Simulation summary

RPBE run on CaAu2 (space group Imma, no. 74) (remark: not checked against measurements) finished: e-ph coupling constant = 0.387, λ_tr along the a axis = 0.356, b-axis transport EPC constant = 0.409, transport electron-phonon coupling strength λ_tr for current along c = 0.368, ω_ln (log-averaged phonon frequency) = 5.50 meV